* 4H-silicon carbide, vanadium-on-silicon substitution complexed with a chlorine-on-carbon substitution, on the quasi-cubic site of C and the quasi-cubic site of Si, net spin 3 μB at charge +1 and 2 μB at charge 0: DD-r2SCAN (remark: the spin is unsure; such barriers missed their lab check, and real ones can be far lower) Marcus electron-capture barrier, q = +1 0.03 eV
* diamond cubic Si [Fd-3m], In on Si's site next to In on Si's site, net spin 0 μB at charge 0 and 1 μB at charge -1: HSE (remark: such barriers missed their lab check, and real ones can be far lower) Marcus electron-capture barrier, q = 0 0.03 eV, Marcus activation energy for hole capture by the defect in charge state -1 0.52 eV
* monoclinic hafnium oxide, N_{O}–N_{O} pair, 4-fold Hf-coordinated O site (mean distance 2.20 Å) and 4-fold Hf-coordinated O site (mean distance 2.20 Å), total magnetic moment 1 μB for q = -1 and 0 μB for q = -2, metastable configuration for q = -2: HISS (remark: one charge is never the lowest (negative U); the pair isn't bound at some charges; the host also self-traps holes; such barriers missed their lab check, and real ones can be far lower) Marcus activation energy for hole capture by the defect in charge state -2 0.38 eV
* wurtzite aluminum nitride [P63mc], Ta_{Al}, net spin moment: 0 μB for charge +2, 1 μB for charge +1: HISS (remark: such barriers missed their lab check, and real ones can be far lower) Marcus electron-capture barrier, q = +2 1.07 eV, Marcus activation energy for hole capture by the defect in charge state +1 2.21 eV
* diamond (carbon), O_{C}, net spin moment: 1 μB for charge +1, 0 μB for charge 0: DD-r2SCAN (remark: the spin is unsure; may be a broken-symmetry spin state; other motions may carry the capture; the carrier changes its orbital on the way; such barriers missed their lab check, and real ones can be far lower) Marcus activation energy for hole capture by the defect in charge state 0 0.31 eV
* zinc-blende GaAs [F-43m], Te on As's site next to a vacancy of As, net spin 1 μB at charge +1 and 0 μB at charge 0: HISS (remark: one charge is never the lowest (negative U); other motions may carry the capture; one vibration describes it poorly; from an extrapolated curve; such barriers missed their lab check, and real ones can be far lower) Marcus electron-capture barrier, q = +1 0.08 eV